Simulation summary

triclinic Cu4Si2Te3Se3 in P1
functional: HSE06
mean separation ⟨d⟩ between tellurium and its 4 closest neighbors: 2.561 angstrom

AgCuIn2Te2S2 in Fmm2
functional: r²SCAN
mean separation ⟨d⟩ between tellurium and its 4 closest neighbors: 2.733 angstrom

monoclinic Mg2Hg4S2Te3Se in Cm
functional: GGA-PBEsol
mean separation ⟨d⟩ between tellurium and its 4 closest neighbors: 2.777 angstrom
mean separation ⟨d⟩ between selenium and its 4 closest neighbors: 2.648 angstrom

monoclinic ZnCd5Se3TeS2 in Pm
functional: GGA-PBEsol
mean separation ⟨d⟩ between tellurium and its 4 closest neighbors: 2.748 angstrom
mean separation ⟨d⟩ between sulfur and its 4 closest neighbors: 2.519 angstrom

monoclinic BeZn2TeSe2 in Cm
functional: HSE06
mean separation ⟨d⟩ between tellurium and its 4 closest neighbors: 2.532 angstrom
mean separation ⟨d⟩ between selenium and its 4 closest neighbors: 2.428 angstrom

monoclinic CuHg2AlTe3Se in Pc
functional: r²SCAN
mean separation ⟨d⟩ between tellurium and its 4 closest neighbors: 2.725 angstrom
mean separation ⟨d⟩ between selenium and its 4 closest neighbors: 2.580 angstrom

monoclinic Ag2In2STe3 in C2
functional: HSE06
mean separation ⟨d⟩ between tellurium and its 4 closest neighbors: 2.810 angstrom

monoclinic Cd3ZnTe2Se2 in C2
functional: GGA-PBEsol
mean separation ⟨d⟩ between tellurium and its 4 closest neighbors: 2.748 angstrom
mean separation ⟨d⟩ between selenium and its 4 closest neighbors: 2.595 angstrom

monoclinic HfTe2Se in Pm
functional: rVV10
mean separation ⟨d⟩ between tellurium and its 4 closest neighbors: 2.982 angstrom
mean separation ⟨d⟩ between selenium and its 4 closest neighbors: 2.929 angstrom

monoclinic Cd8S6TeSe in Pm
functional: HSE06
mean separation ⟨d⟩ between tellurium and its 4 closest neighbors: 2.766 angstrom
mean separation ⟨d⟩ between selenium and its 4 closest neighbors: 2.640 angstrom

monoclinic Sn2GeTe4 in C2/m
functional: GGA-PBEsol
mean separation ⟨d⟩ between tellurium and its 4 closest neighbors: 2.993 angstrom

Be2HgZnTe2Se2 in Cm
functional: r²SCAN
mean separation ⟨d⟩ between tellurium and its 4 closest neighbors: 2.589 angstrom
mean separation ⟨d⟩ between selenium and its 4 closest neighbors: 2.447 angstrom

La8Te3S9 in C2
functional: HSE06
mean separation ⟨d⟩ between tellurium and its 4 closest neighbors: 3.228 angstrom
mean separation ⟨d⟩ between sulfur and its 4 closest neighbors: 2.908 angstrom

monoclinic AgCuGa2Te2Se2 in C2
functional: HSE06
mean separation ⟨d⟩ between tellurium and its 4 closest neighbors: 2.645 angstrom
mean separation ⟨d⟩ between selenium and its 4 closest neighbors: 2.522 angstrom

monoclinic Cd4ZnSTeSe3 in C2
functional: r²SCAN
mean separation ⟨d⟩ between tellurium and its 4 closest neighbors: 2.756 angstrom
mean separation ⟨d⟩ between selenium and its 4 closest neighbors: 2.616 angstrom

orthorhombic MgCu2SiTeS3 in Pmn21
functional: HSE06
mean separation ⟨d⟩ between tellurium and its 4 closest neighbors: 2.594 angstrom

MgZn3S2Te2 in Pm
functional: GGA-PBEsol
mean separation ⟨d⟩ between tellurium and its 4 closest neighbors: 2.651 angstrom